First-principles data

r2SCAN0 predicts that GaAlIn2O6 in R3, rhombohedral has a calculated band gap Eg of 4.97 eV. HSEsol predicts that ScGaP2O8 in P-4 (+2% biaxial strain in the (001) plane, other dimensions held) has a calculated band gap Eg of 6.74 eV. HSE06 predicts that a nanosheet of GeBi2S2Te2 (uniaxial strain εyy = +1.6%, y in-plane and ⊥ shortest lattice vector) has a calculated band gap Eg of 1.20 eV. PBE0@PBE predicts that Mg3N2O8 in P21/c, monoclinic (+2% strain along the [001] axis, no transverse cell relaxation) has a calculated band gap Eg of 7.79 eV. HSE06 gives SnSi6Ge7 in R3m, rhombohedral (ε_[0001] = +2%, uniaxial) a calculated band gap Eg of 0.23 eV. HSE06 gives TiMoTe4 in P4/mmm, tetragonal (-0.75% (001) biaxial strain) a calculated band gap Eg of 0.00 eV. r2SCAN gives SnGaAg2Cu4 in Amm2, orthorhombic a calculated band gap Eg of 0.00 eV. LDA gives AgGdGe in P-62m, hexagonal a calculated band gap Eg of 0.00 eV.